thallium hexachlorohafnate (space group Fm-3m, no. 225)
functional: DD-RSH-CAM with spin-orbit coupling
computed Eg: 6.09 eV